Computed values

* Sc2O2Se (space group P63/mmc): r2SCAN meta-GGA bulk modulus K 138 GPa
* tetragonal LaNiAl<sub>6</sub> (space group P4/mmm, tetragonal): r2SCAN meta-GGA bulk modulus K 91 GPa